Calculated properties

We ran r2SCAN on the (100) Ba4In6O13 surface (Iba2, #45) (terminated by a half-occupied layer of O, with O beneath, from the bulk band edges) and found that its ionization energy is 5.4 eV.
When Cl on O's site in beta-Li3TaO4 (C2/c) (site 8f at 0.06 0.14 0.62) is calculated with r2SCAN with HSE06 band edges (remark: further charges may be stable), the transition level above valence band (+1/0) is 4.49 eV and the transition level below conduction band (+1/0) is 1.73 eV.
We ran r2SCAN on the (130) Rh8Zn5B4 surface (Cmmm, #65) (B-terminated, with B and Rh beneath) and found that its work function is 5.1 eV.
When the (001) SrCa2YS4 surface (P2/m, #10) (terminated by a half-occupied layer of SrCa, with 2 S beneath) is calculated with r2SCAN, the outer atoms move out from slab middle (Sr) is 0.04 Å and the outer atoms move out from slab middle (Ca) is -0.31 Å.
When the (100) surface of VW2Mo5 (I4/mmm) (ending in VW2Mo over 4 Mo and, on the other side, ending in 4 Mo over VW2Mo) is calculated with r2SCAN, the mean surface energy is 3.81 J/m² and the mean tensile surface stress averaged over directions is 3.2 N/m.
When the (110) HgCd2SeS2 surface (Cmc21, #36) (HgCdSeS-terminated, with Cd2S2 beneath) is calculated with r2SCAN+rVV10, the surface energy is 0.4 J/m².
When Cr_Zn in Rb2Zn2AsP (P-6m2, #187) (1c position, (x, y, z) = (1/3, 2/3, 0)) is calculated with r2SCAN+rVV10 with HSE06 band edges (remark: further charges may be stable), the zero phonon line (hole capture at charge -1) is 1.01 eV, the relaxation energy (hole capture at charge -1) is 0.19 eV, the mean phonon energy (hole capture at charge -1) is 26 meV, the lower bound on the Huang Rhys factor (hole capture at charge -1) is 7.6, the classical barrier to nonradiative capture (hole capture at charge -1) is 0.85 eV and the emission peak if radiative (hole capture at charge -1) is 0.81 eV.
When a configurationally random alloy of Nb0.25Ta0.75ON (P21/c, #14) is calculated with r2SCAN, the volume is 11 Å³ per atom.